First-principles data

crystal; system; functional; remark; net spin moment (charge state 0) [μB]
Si dangling bond (backed by three C) with added OH near the interface of SiO2 on the polar faces of 4H-SiC (model 3); depth 0.7 Å in the 4H-SiC, SiO₂ on Si-face (0001), interface 1; HSE06; "one site in one model; its depth differs with its charge"; 0.00